{"compound": "ZrO2(-111) (monoclinic, clean surface)", "system": "C atom (bonded to 2 H, C and Ga; C-C 1.53 Å, C-Ga 1.99 Å) of intact adsorbed GaEt3, at a coverage of 0.75/nm²", "method": "r2SCAN+rVV10", "shortest C-H bond distance [Å]": 1.09, "distance from C to its farthest bonded H neighbor [Å]": 1.10, "height along the surface normal, measured from the adsorbate-free slab's topmost heavy atom [Å]": 2.9}